Simulation summary

Q: What does HSE06-D3(BJ)//r2SCAN+rVV10 with a CCSD(T) cluster correction give for the reaction SbH3(g) → SbH2* + H* (dissociative adsorption) at two bonded surface atoms (bare Si and bare Si) on H-terminated Si(110) except at the reaction site (1.25 nm² cell) (remark: not checked against measurements)?
A: The adsorption energy before reaction (negative if bound) is -0.53 eV and the reaction energy (from the separated reactants to the product) is -2.88 eV.